DFT results

Q: What does revPBE+D3(BJ) give for NaInSe2 (R-3m) (-1.2% uniaxial strain along [1-100])?
A: The energy relative to the unstrained structure is 0.838 meV atom⁻¹ and the uniaxial normal stress (compression negative) is -0.944 GPa.

Q: What does PBE+D3 give for CuPt-ordered Ga2PAs (R3m)?
A: The volume per atom is 22.0 Å³/atom.

Q: What does DFT (PBEsol) give for a nanosheet of ScAsSe₂Te (remark: doubtful)?
A: The EA is 4.26 eV.

Task: estimate the PET-MAD-S 1.6+D3(BJ) (machine-learned potential) result for AlSc₂N₃ (P3̄m1, trigonal).
Answer: GH 171.2 GPa, E_VRH 408.5 GPa, C11 458.1 GPa, C12 114.2 GPa, C13 88.26 GPa and C33 496.3 GPa